First-principles data

harmonic transition-state theory on rev-vdW-DF2 run on formation of tmm* and O* from CH2C(CH2)CH2O* on the (0001) surface of ruthenium, tmm: trimethylenemethane (remark: this method missed its lab check on barriers) finished: log10 of the forward rate constant in s⁻¹ at 200 °C = 6.5, log10 of the forward rate constant in s⁻¹ at 300 °C = 7.7, log10 of the forward rate constant in s⁻¹ at 400 °C = 8.6, base-10 logarithm of the per-site reverse rate constant in s⁻¹ at 300 °C and unit coverages = -2.7
harmonic transition-state theory on rev-vdW-DF2 run on the reaction H2* → 2 H* on Mo(110) precovered with 10.7 H per nm², 1.12 nm² cell (remark: this method missed its lab check on clean surfaces' barriers; it may split as it lands) finished: log10 of the forward rate constant in s⁻¹ at 200 °C = 13.0, log10 of the forward rate constant in s⁻¹ at 300 °C = 13.1, log10 of the forward rate constant in s⁻¹ at 400 °C = 13.1
harmonic transition-state theory on RPBE//rev-vdW-DF2 run on reaction Rh(C2H4)2(acac)* → Rh(C2H4)2* + acac* on Rh(211) precovered with 11.2 B per nm², 1.78 nm² cell, acac: acetylacetonate (remark: DFT didn't follow the whole path; may be too fast, as any rise to the separated fragments isn't counted) finished: log10 of the forward rate constant in s⁻¹ at 200 °C = 6.5, log10 of the forward rate constant in s⁻¹ at 300 °C = 7.7, log10 of the forward rate constant in s⁻¹ at 400 °C = 8.6, log10 of the fraction of gas-phase collisions with the surface that lead to reaction at 300 °C = -13.6
harmonic transition-state theory on r²SCAN+rVV10//rev-vdW-DF2 run on CH2NH(ads) → CHNH(ads) + H(ads) on the Ir(111) surface (remark: the same calculation in rev-vdW-DF2 missed its lab check on barriers; the saddle has no imaginary mode on a rigid slab) finished: log10 of the forward rate constant in s⁻¹ at 200 °C = 7.3, log10 of the forward rate constant in s⁻¹ at 300 °C = 8.4, log10 of the forward rate constant in s⁻¹ at 400 °C = 9.2, base-10 logarithm of the per-site reverse rate constant in s⁻¹ at 300 °C and unit coverages = 4.4, log10 of the fraction of gas-phase collisions with the surface that lead to reaction at 300 °C = 0.0